Computed values

[rMS-RPBEl] YAlC (Cmcm, no. 63): density of states within about 0.2 eV of the Fermi level = 0.126 states/eV per atom
[HSE06] BaMn2Ge2 (I4/mmm, no. 139), (100) surface, d_slab = 4.0 Å (remark: doubtful: it includes the strain energy of another functional's geometry): surface energy = 0.8 J/m²